First-principles data

Compound & Symmetry & Case & Method & Remark & Result & experimental value \\
\hline
Mo6Nb5Ta & Immm & ε_biax = -1.5% in the (100) plane & PBEsol & - & cell volume per atom 16.1 Å3/atom & - \\
Hf4TiS5Se5 & P3m1 & -1% biaxial strain in the (0001) plane & PET-MAD-S 1.6+D3(BJ) (machine-learned potential) & - & energy relative to the unstrained structure 2.091 meV atom⁻¹; mean in-plane stress (negative in compression) -1.504 GPa & - \\
Al3CuAs2S2 & P-4m2 & - & SCAN+rVV10 & - & cell volume per atom 20.3 Å3/atom & - \\
Ni2NbZrGe2 & Pmn21 & - & PBEsol & - & DOS near EF (about ±0.4 eV) 0.558 states/eV per atom & - \\
MnCoLi2 & P4/mmm & - & PBEsol & - & orbital contribution to the magnetic moment of the most magnetic element 0.020 Bohr magnetons & - \\
Cu4Au3Si & P4/mmm & - & r2SCAN & doubtful & lattice parameter a 2.797 Å; c-axis lattice parameter 14.39 Å; maximum first-shell bond length around copper 3.100 Å & - \\
SnGe5N8 & F-43m & - & GLLB-SC & - & effective mass of electrons 0.19 mₑ & - \\
C12H12N2Te2 & P-1 & - & rVV10 & - & reciprocal of the direction-averaged inverse hole effective mass 1.103 mₑ & - \\
silicon dioxide & Pnma & - & PBEsol & - & volumetric mass density 2.827 g cm⁻³; nearest-neighbor distance averaged over all atoms 1.656 Å; lattice parameter a 5.247 Å; unit-cell parameter b 3.540 Å; c-axis lattice parameter 7.601 Å; average nearest-neighbor distance at the 5-coordinate Si site 1.720 Å & SiO2 (amorphous, silica glass): density = 2.21 g/cm³ \\
MoHf11 & Immm & - & r2SCAN & - & volumetric mass density 13.12 g cm⁻³; nearest-neighbor distance averaged over all atoms 2.886 Å; lattice parameter a 4.840 Å; unit-cell parameter b 7.384 Å; c-axis lattice parameter 14.58 Å; mean first-shell distance ⟨R⟩ for the Hf site 3.176 Å & - \\
BiSn3Cu4Ba2 & P-4m2 & ε_biax = +1% in the (100) plane & PBEsol & - & cell volume per atom 23.5 Å3/atom & - \\
Pt2S3 & R-3m & at 1.5 GPa & r2SCAN+D3(BJ) & - & cell volume per atom 17.3 Å3/atom & - \\
NbRu3 & I4/mmm & - & PBEsol & - & formation energy per atom -0.07 eV per atom & - \\
Pb4Mn & Fmmm & (001) biaxial strain, ε∥ = +2%, ε⊥ = 0 & CHGNet 0.3.0 (machine-learned potential) & not the ground state & energy relative to the unstrained structure 4.153 meV atom⁻¹; mean in-plane stress (negative in compression) 0.903 GPa & - \\
BaLi2GeO4 & I-42m & - & MACE-MPA-0 (machine-learned potential) & without LO-TO splitting & highest phonon wavenumber at q = 0 (without LO–TO splitting) 673 cm-1 & - \\
InPt5Ge & P4/mmm & - & MACE-MPA-0 (machine-learned potential) & without LO-TO splitting & highest phonon wavenumber at q = 0 (without LO–TO splitting) 232 cm-1 & - \\